First-principles data

r2SCAN+rVV10 predicts that the reaction Ru(dmpd)2 → C14H21Ru* + H* (by C-H scission; Ru(dmpd)2 = bis(2,4-dimethylpentadienyl)ruthenium) at a full inhibitor layer of butanethiol (bound by BuSH → C4H9S* + ½ H2; 5.7 per nm²), less one molecule per cell, on bare Ru(0001) (1.57 nm² cell) (remark: an unconfirmed saddle) has a reacting C–H bond distance at the saddle point of 1.77 Å, a reacting H–Ru bond distance at the saddle point of 1.80 Å and a reacting C–Ru bond distance at the saddle point of 3.43 Å. r2SCAN+rVV10 gives the reaction Hf(NMe2)4 → C8H23HfN4* + H* (by C-H scission; Hf(NMe2)4 = tetrakis(dimethylamido)hafnium) at a full inhibitor layer of benzaldehyde (bound by benzaldehyde → C7H5O* + ½ H2; 2.0 per nm²), less one molecule per cell, on bare W(110) slab (surface cell area 1.48 nm²) a reacting C–H bond distance at the saddle point of 1.51 Å, a reacting H–W bond distance at the saddle point of 1.81 Å and a reacting C–W bond distance at the saddle point of 2.46 Å.